{"formula": "the reaction SiF2N(CH3)2* → N(CH3)2* + SiF2* on Si-terminated C54-TiSi2(111)", "xc": "harmonic transition-state theory on rev-vdW-DF2", "remark": "this method missed its lab check on barriers", "log10 of the forward rate constant in s⁻¹ (200 °C)": 5.6, "log10 of the forward rate constant in s⁻¹ (300 °C)": 7.1, "log10 of the forward rate constant in s⁻¹ (400 °C)": 8.1, "log10 of the backward rate constant in s⁻¹ (300 °C, per site at unit coverages)": 11.0}
{"formula": "elementary step CH2C(C)C(C)CHCHC* + * → CH2C(C)CCHCHC* + C* on Ru(0001)", "xc": "harmonic transition-state theory on optB88-vdW//rev-vdW-DF2", "remark": "the same calculation in rev-vdW-DF2 missed its lab check on barriers", "log10 of the forward rate constant in s⁻¹ (200 °C)": -0.9, "log10 of the forward rate constant in s⁻¹ (300 °C)": 1.6, "log10 of the forward rate constant in s⁻¹ (400 °C)": 3.3, "log10 of the backward rate constant in s⁻¹ (300 °C, per site at unit coverages)": 4.2}
{"formula": "reaction Pt(acac)* + H* → Pt* + Hacac* on Pt(111)", "case": "Hacac: acetylacetone (enol), acac: acetylacetonate", "xc": "harmonic transition-state theory on optB88-vdW//rev-vdW-DF2", "remark": "the same calculation in rev-vdW-DF2 missed its lab check on barriers; the saddle is only one stage's, and another may be higher; DFT didn't follow the whole path", "log10 of the forward rate constant in s⁻¹ (200 °C, per site at unit coverages)": 4.7, "log10 of the forward rate constant in s⁻¹ (300 °C, per site at unit coverages)": 5.8, "log10 of the forward rate constant in s⁻¹ (400 °C, per site at unit coverages)": 6.6, "log10 of the backward rate constant in s⁻¹ (300 °C, per site at unit coverages)": 11.6}
{"formula": "CH2CH(ads) → CH2(ads) + CH(ads) on mixed-terminated (Co/Si) CoSi(100)", "xc": "harmonic transition-state theory on optB88-vdW//rev-vdW-DF2", "remark": "the same calculation in rev-vdW-DF2 missed its lab check on barriers", "log10 of the forward rate constant in s⁻¹ (200 °C)": -3.5, "log10 of the forward rate constant in s⁻¹ (300 °C)": -0.6, "log10 of the forward rate constant in s⁻¹ (400 °C)": 1.5, "log10 of the backward rate constant in s⁻¹ (300 °C, per site at unit coverages)": 4.8}
{"formula": "the reaction RhF6* + Al* → RhF5* + AlF* on Rh(111)", "xc": "harmonic transition-state theory on rev-vdW-DF2", "remark": "this method missed its lab check on barriers; the barrier may be too low, as DFT didn't follow the whole path; a lower minimum lies just before the saddle", "log10 of the forward rate constant in s⁻¹ (200 °C, per site at unit coverages)": 11.2, "log10 of the forward rate constant in s⁻¹ (300 °C, per site at unit coverages)": 11.5, "log10 of the forward rate constant in s⁻¹ (400 °C, per site at unit coverages)": 11.7}
{"formula": "reaction Al(CH3)3* → Al(CH3)2* + CH3* on Al/Ni-terminated NiAl(110) precovered with 1.2 acac per nm²", "case": "1.64 nm² cell, acac: acetylacetonate", "xc": "harmonic transition-state theory on rev-vdW-DF2", "remark": "this method missed its lab check on clean surfaces' barriers; may be too fast, as any rise to the separated fragments isn't counted", "log10 of the forward rate constant in s⁻¹ (200 °C)": 12.1, "log10 of the forward rate constant in s⁻¹ (300 °C)": 12.3, "log10 of the forward rate constant in s⁻¹ (400 °C)": 12.5, "log10 of the reaction probability per collision from the gas (300 °C, if the layer doesn't block it)": 0.0}
{"formula": "CH3OH* → CH3O* + H* on the N-terminated ε-TaN(10-11) surface", "xc": "harmonic transition-state theory on rev-vdW-DF2", "remark": "this method missed its lab check on barriers", "log10 of the forward rate constant in s⁻¹ (200 °C)": 11.8, "log10 of the forward rate constant in s⁻¹ (300 °C)": 11.9, "log10 of the forward rate constant in s⁻¹ (400 °C)": 11.9, "log10 of the backward rate constant in s⁻¹ (300 °C, per site at unit coverages)": -4.1, "log10 of the reaction probability per collision from the gas (300 °C)": 0.0}
{"formula": "dissociation of adsorbed CHCHO into adsorbed CHCO and H on Cu(111)", "xc": "harmonic transition-state theory on rev-vdW-DF2", "remark": "this method missed its lab check on barriers", "log10 of the forward rate constant in s⁻¹ (200 °C)": 4.8, "log10 of the forward rate constant in s⁻¹ (300 °C)": 6.4, "log10 of the forward rate constant in s⁻¹ (400 °C)": 7.6, "log10 of the backward rate constant in s⁻¹ (300 °C, per site at unit coverages)": 6.4}
{"formula": "conversion of surface-bound IrCl(CO)3 and AlH3 into surface-bound Ir(CO)3 and AlH3Cl on Ir(111)", "xc": "harmonic transition-state theory on optB88-vdW//rev-vdW-DF2", "remark": "the same calculation in rev-vdW-DF2 missed its lab check on barriers; a bond is so stretched that an adsorbate may be little more than its pieces; the barrier may be far too high, as the path may not begin at the reactant's lowest pose; no saddle, as the path falls straight to the products", "log10 of the forward rate constant in s⁻¹ (200 °C, per site at unit coverages)": 5.7, "log10 of the forward rate constant in s⁻¹ (300 °C, per site at unit coverages)": 6.9, "log10 of the forward rate constant in s⁻¹ (400 °C, per site at unit coverages)": 7.7, "log10 of the backward rate constant in s⁻¹ (300 °C, per site at unit coverages)": -4.2}
{"formula": "the reaction Mo(NH3)Cl5* → MoCl5* + NH3* on Mo/N-terminated β-Mo2N(001)", "xc": "harmonic transition-state theory on RPBE//rev-vdW-DF2", "remark": "only an estimate, as no saddle converged", "log10 of the forward rate constant in s⁻¹ (200 °C)": 6.1, "log10 of the forward rate constant in s⁻¹ (300 °C)": 7.3, "log10 of the forward rate constant in s⁻¹ (400 °C)": 8.2}
{"formula": "surface reaction Mo(cyclo[CCHCHCHCHCH])_ads → Mo_ads + cyclo[CCHCHCHCHCH]_ads on Mo(111)", "xc": "harmonic transition-state theory on rev-vdW-DF2", "remark": "this method missed its lab check on barriers; no saddle was found on the path", "log10 of the forward rate constant in s⁻¹ (200 °C)": 3.1, "log10 of the forward rate constant in s⁻¹ (300 °C)": 5.1, "log10 of the forward rate constant in s⁻¹ (400 °C)": 6.6, "log10 of the backward rate constant in s⁻¹ (300 °C, per site at unit coverages)": 10.0}
{"formula": "SiHN(CH3)2* ⟶ N(CH3)2* + SiH* dissociation on the mixed Ru/Si-terminated (110) facet of RuSi (CsCl type)", "xc": "harmonic transition-state theory on r2SCAN+rVV10//rev-vdW-DF2", "remark": "the same calculation in rev-vdW-DF2 missed its lab check on barriers", "log10 of the forward rate constant in s⁻¹ (200 °C)": 1.8, "log10 of the forward rate constant in s⁻¹ (300 °C)": 3.9, "log10 of the forward rate constant in s⁻¹ (400 °C)": 5.3, "log10 of the backward rate constant in s⁻¹ (300 °C, per site at unit coverages)": 11.3}